Calculated properties

α-Al2O3, C_O, charge +2, atom: Al with 5 O at 1.78 to 2.01 Å and 1 C at 2.06 Å, 2.0 Å from the defect by r2SCAN ΔSCF (remark: such values missed their lab check, which had only other elements) → core-level Al 2p binding-energy shift (relative to the perfect crystal) 0.74 eV, initial-state part of the Al 2p shift (relative to the perfect crystal) 0.93 eV, final-state (screening) part of the Al 2p shift (relative to the perfect crystal) -0.19 eV